| crystal | symmetry | system | theory | remark | surface energy [J m⁻²] |
|---|---|---|---|---|---|
| ZnHg2Te3(010) surface | Imm2 | 6.9 Å film | rSCAN | doubtful: it includes the strain energy of another functional's geometry | 0.18 |
| CdY4As4S(11-20) surface | R3m | 9.0 Å film | PET-MAD-S 1.6 (machine-learned potential) | - | 0.71 |
| AlGaInAs3(100) surface | Imm2 | 8.2 Å film | PBE | doubtful: it includes the strain energy of another functional's geometry | 0.54 |
| FeB-type NiY(001) surface | - | 13.5 Å film | PBE | doubtful: it includes the strain energy of another functional's geometry | 1.29 |